Simulation summary

Calculations on the band of the Ru-C stretch of CH2 bonded to C and Ru (mixed with the skeletal bend at C bonded to three C and Ru; 2 modes per cell) at the reacting site after the step O-H* + Ru(EtCp)(dmpd) → O-Ru(dmpd)* + EtCpH (dmpd = 2,4-dimethylpentadienyl) on α-cristobalite SiO2(101) with 4.9 single silanols per nm² (1.6 nm² cell) with rev-vdW-DF2 (remark: such values missed their lab check in r2SCAN+rVV10; the product may have lower forms) yield a harmonic wavenumber (intensity-weighted mean) of 472 cm-1.